Computed values

Task: estimate the transition-state theory on rev-vdW-DF2//r2SCAN+rVV10 result for the reaction Ru(dmbd)(CO)3 → C9H9O3Ru* + H* (by C-H scission, on the surface's metal atoms; Ru(dmbd)(CO)3 = tricarbonyl(2,3-dimethylbutadiene)ruthenium) on Mo(110) with a (2×1) array of threefold-coordinated O adatoms at a coverage of 0.5 ML (1.12 nm² supercell, gas pressure 10 Pa) (remark: this method missed its lab check on sticking probabilities; includes a rearrangement of the surface; with estimated vibrations).
Answer: activation energy of the reaction from the adsorbed state, from the local Arrhenius slope at 250 °C 1.82 eV and decadic logarithm of the rate coefficient in s⁻¹ for reaction out of the adsorbed state at 250 °C -4.3

Q: What does DFT (r2SCAN) give for Al (aluminum) (Fm$\bar{3}$m) (shear plane (001), shear direction [100], remaining stresses zero) (remark: past the first instability in r2SCAN)?
A: The length of the most stretched Al–Al bond at 17.5% shear strain is 3.161 Å, the length of the most stretched Al–Al bond at 19.2% shear strain is 3.209 Å and the length of the most stretched Al–Al bond at 21% shear strain is 3.258 Å.

Task: estimate the DFT-PBEsol result for Ruddlesden-Popper Sr4Ti3O10 ((001) film at +1% biaxial strain, space group Fmm2, the ideal Ruddlesden-Popper cell's axes a ≤ b, single domain at 0 K and fixed strain) (remark: the same calculation in r2SCAN+rVV10 missed its lab check; functionals disagree on whether it's polar; the cell is polar, so this may be a frozen ferroelectric's response; its symmetry isn't settled).
Answer: relative permittivity normal to the film between −1 and +1 MV/cm 35.1, induced OOP polarization at a bias field of 1 MV/cm 3.02 μC/cm² and out-of-plane W$_{st}$ at 1 MV/cm 1.51 J/cm³

Task: estimate the DFT (r2SCAN) result for an O atom (bonded to 2 In and 1 Ga; 2.83 Å from the defect) at interstitial H (charge -1; as a hydroxyl; nearest metals Zn at 2.4 Å, Zn at 2.5 Å, Zn at 2.8 Å, In at 2.9 Å and Ga at 2.9 Å) in a-In–Ga–Zn–O with cation ratio In:Ga:Zn = 1:3:2 (remark: not checked against measurements; a learned potential made the glass; metals trap two of the electrons, and in HSE06 such forms are almost never as stable as charge +1; without the cell's charged background, about 0.2 eV higher per unit of positive charge; with the core hole its sign may differ).
Answer: initial-state O 1s binding energy relative to the average for oxygen in the defect-free film -0.15 eV and O 1s binding energy shift without final-state effects, relative to the same atom in the absence of the defect -0.01 eV

Task: estimate the r2SCAN+rVV10 result for one Pd adatom on a free-standing one-layer h-BN sheet with a single B vacancy whose 3 rim atoms are O in place of the host atoms (adatom at its binding site) (remark: this method missed its lab check).
Answer: atom–sheet distance, measured from the sheet's mid-plane 2.08 Å

Q: What does rev-vdW-DF2 with spin-orbit coupling give for a 3-monolayer WSe$_2$ film with AbA–BcB–CaC stacking order (registry given bottom first, anions in caps, symmetric dual-gate FET doping, electronic T = 300 K, frozen ions) (remark: not checked against measurements)?
A: The carrier fraction in layer 1 (counted from the bottom) at 1×10¹³ cm⁻² electron doping is 0.39, the carrier fraction in layer 2 (counted from the bottom) at 1×10¹³ cm⁻² electron doping is 0.43, the carrier fraction in layer 3 (counted from the bottom) at 1×10¹³ cm⁻² electron doping is 0.18, the carrier fraction in layer 1 (counted from the bottom) at 3×10¹³ cm⁻² electron doping is 0.38, the carrier fraction in layer 2 (counted from the bottom) at 3×10¹³ cm⁻² electron doping is 0.39 and the carrier fraction in layer 3 (counted from the bottom) at 3×10¹³ cm⁻² electron doping is 0.23.

Q: What does r2SCAN with semicore states give for an O atom (bonded to 2 In and 1 Zn at 1.87 to 2.10 Å) in a-InGaZnO$_4$ obtained at a quenching rate of 270 K ps⁻¹ (quenched, defect-free, sample ID 4) (remark: such values missed their lab check; a learned potential made the glass)?
A: The C_Q (e²qQ/h) of ¹⁷O is 3.58 MHz.

Task: estimate the r2SCAN with HSE06 band edges result for interstitial W in GaAl7N8 (Cm) (an ordered alloy) (remark: a lower state may be missing; spin-orbit coupling matters here, and is left out; less sure for a partly filled d or f shell; the host's gap may be too narrow).
Answer: transition level ε(+2/+1) measured from the VBM 2.87 eV, transition level ε(+2/+1) measured down from the CBM 2.36 eV, transition level ε(+1/0) measured from the VBM 3.80 eV and transition level ε(+1/0) measured down from the CBM 1.43 eV